## MgNi$_{2}$Ga(110) [P4/mmm], 6.2 Å slab
MS-PBEl results
workfunction: 4.38 eV

## Mg$_{5}$Pt$_{2}$(001) [C2/c], 7.5 Å slab
PBEsol results
workfunction: 3.99 eV

## NiBiSe(001) [P2$_{1}$3], 9.2 Å slab
LDA results
workfunction: 4.55 eV

## ScFe$_{4}$As$_{2}$(100) [P4$_{2}$/mnm], 10.4 Å slab
MGGAC results
remark: doubtful
workfunction: 4.91 eV

## CaYCu$_{2}$Ga$_{4}$(110) [Amm2], 8.9 Å slab
r²SCAN+D3(BJ)-ATM results
workfunction: 3.32 eV

## Y3Te2Se [I4/mmm], (100) surface, 8.4 Å film
r²SCAN results
workfunction: 3.12 eV

## scandium monoselenide(11$\bar{2}$0) [P6$_{3}$/mmc], 3.7 Å slab
r²SCAN results
workfunction: 3.69 eV

## Ta$_{2}$Pd$_{4}$Au$_{3}$(100) [C2/m], 8.4 Å slab
r²SCAN+SOC results
workfunction: 4.11 eV

## Ti$_{2}$MoCu(110) [Fm$\bar{3}$m], 8.7 Å slab
rev-vdW-DF2 results
workfunction: 4.55 eV

## BaCu$_{2}$Ga$_{5}$(010) [Immm], 7.1 Å slab
r²SCAN+SOC results
remark: doubtful
workfunction: 3.65 eV

## ordered CoGa$_{0.5}$Al$_{0.5}$(110) [Fm$\bar{3}$m], 10.0 Å slab
PBEsol results
workfunction: 4.95 eV

## MgY$_{2}$S$_{3}$(001) [I4/mmm], 8.2 Å slab
vdW-DF3-opt2 results
workfunction: 2.54 eV

## La$_{2}$PtCuGe$_{4}$(010) [Amm2], 8.7 Å slab
PBEsol results
workfunction: 3.82 eV

## ZrCu$_{2}$Zn(110) [Fm$\bar{3}$m], 8.7 Å slab
WC results
workfunction: 3.61 eV

## Sr$_{4}$Ag(110) [Fdd2], 10.4 Å slab
PBEsol results
workfunction: 2.61 eV

## IrCo$_{2}$Pt(11$\bar{2}$0) [R$\bar{3}$m], 4.0 Å slab
HSE06 results
remark: doubtful
workfunction: 4.16 eV

## hcp silver(10$\bar{1}$1) [P6$_{3}$/mmc], 10.9 Å slab
r²SCAN+D3(BJ) results
workfunction: 4.27 eV
measured: Ag (Fm-3m): work function = 4.6 eV (electrode layer, UPS)

## Ti$_{2}$Au(001) [I4/mmm], 16.7 Å slab
vdW-DF-cx results
workfunction: 4.18 eV

## Ti$_{2}$NbCN$_{2}$(100) [I4mm], 4.6 Å slab
r²SCAN results
workfunction: 3.47 eV

## MnCoGa(110) [I4mm], 4.2 Å slab
HSEsol results
remark: doubtful
workfunction: 4.76 eV

## Hf2Ni [I4/mcm], (101) surface, 10.0 Å film
PBEsol results
workfunction: 3.74 eV

## Fe$_{2}$Pt$_{2}$PdNi(010) [Cm], 5.7 Å slab
HSE12 results
workfunction: 4.58 eV

## Pd$_{2}$AuAg$_{2}$In$_{2}$(110) [C2/m], 11.3 Å slab
r²SCAN results
workfunction: 4.14 eV

## ZrIn$_{2}$Al(100) [I4/mmm], 8.2 Å slab
r²SCAN results
workfunction: 4.21 eV

## TiNi$_{3}$Zn$_{2}$(10$\bar{1}$0) [P$\bar{3}$m1], 7.1 Å slab
PBEsol results
workfunction: 4.20 eV

## Hf$_{2}$CSe MAX phase(11$\bar{2}$0), 5.1 Å slab
rev-vdW-DF2 results
workfunction: 4.08 eV

## Rh$_{7}$Ni$_{2}$(0001) [P$\bar{3}$1m], 12.8 Å slab
PBEsol results
workfunction: 5.34 eV

## ScBi2SbSe6, As substituting for Se (site 2 of 6) in a sheet, 1 in 24
HSE06 results
remark: doubtful
workfunction: 6.06 eV

## Ti$_{2}$NbMoC$_{4}$(11$\bar{2}$0) [R$\bar{3}$m], 7.7 Å slab
HISS results
workfunction: 3.95 eV

## Cu$_{2}$SnBr$_{6}$ [R$\bar{3}$], ultrathin sheet, 4-layer stack
rVV10 results
workfunction: 6.03 eV

## YbAl$_{2}$Ge$_{2}$(0001) [P$\bar{3}$m1], 20.2 Å slab
r²SCAN+SOC results
workfunction: 4.05 eV

## TaZn8 [I4/mmm], (110) surface, 11.6 Å film
PBEsol results
workfunction: 4.32 eV